| crystal | space group | functional | remark | net magnetic moment μ [μ_B/atom] |
|---|---|---|---|---|
| Ba₅InIr₄O₁₈ (barium indium iridium oxide) | #1 | r²SCAN | the magnetic order is undecided | 0.04 |
| Y₇ScIn₈Te₁₆ (yttrium scandium indium telluride) | #166 | HSEsol | - | 0.00 |
| U₂Co₃Si (uranium cobalt silicide) | #194 | r²SCAN | - | 0.00 |
| Pa-Os compound PaOs | #221 | r²SCAN | - | 0.00 |
| durangite (NaAl(AsO₄)F) | - | r2SCAN+rVV10 | - | 0.00 |
| V₂CN | #166 | r²SCAN | - | 0.00 |
| Li₅YS₄ (lithium yttrium sulfide) | #10 | r²SCAN | - | 0.00 |
| D019 WIr3 | P63/mmc | r²SCAN | - | 0.00 |
| Sr-Au-Zn compound SrAu₂Zn₄ | #62 | r²SCAN | - | 0.00 |
| ScTiO (scandium titanium oxide) | #129 | r²SCAN | - | 0.00 |
| Sc-Ir-In compound Sc₄IrIn₃ | #123 | r2SCAN+rVV10 | the magnetic order is undecided | 0.12 |
| CuCd₂AlS₄ (copper cadmium aluminum sulfide) | #82 | r²SCAN | - | 0.00 |
| Nb₃₆CrSi₂₃ (niobium chromium silicide) | #25 | GGA-PBEsol | - | 0.00 |
| Ba2SrSeO6 | Fm-3m | r²SCAN | - | 0.00 |
| Sc3MgAl | Cmcm | r2SCAN+rVV10 | - | 0.20 |
| marcasite-type MnSb₂ | - | r²SCAN | - | 0.00 |
| AlSb | F-43m | DFT-LDA | - | 0.00 |
| DyPtIn | Pnma | r²SCAN | 4f moments left out | 0.00 |
| Ti₈O₁₃ (titanium oxide) | #148 | HSE | - | 0.29 |
| monoclinic Rb₂MoO₄ | - | r2SCAN+rVV10 | - | 0.00 |
| Ca₂GaSnN (calcium gallium tin nitride) | #11 | r²SCAN | - | 0.00 |
| ZrTi₂C₂ (zirconium titanium carbide) | #166 | DFT-LDA | - | 0.00 |
| PdZr7Ge8O32 | C2 | r²SCAN | - | 0.00 |
| La₃Sb₂Te | #71 | r2SCAN+rVV10 | - | 0.00 |
| Cu₂MgO₄ (copper magnesium oxide) | #88 | HSE | - | 0.00 |
| Zn₂MnPd₂O₈ (zinc manganese palladium oxide) | #12 | r2SCAN+U | - | 0.00 |
| CuIn₂Se₄ (copper indium selenide) | #82 | r2SCAN+rVV10 | - | 0.00 |
| Tl3GdI6 | C2 | r²SCAN | the magnetic order is undecided | 0.70 |
| Ba₃ZnO₄ (barium zinc oxide) | #140 | r2SCAN+rVV10 | - | 0.00 |
| Y9Ga5S21 | P63 | r²SCAN | - | 0.00 |
| Sc-Fe-Al compound ScFe₆Al₆ | #71 | r²SCAN | - | 0.89 |
| Ag2CrO2 | P-3m1 | r²SCAN | - | 0.55 |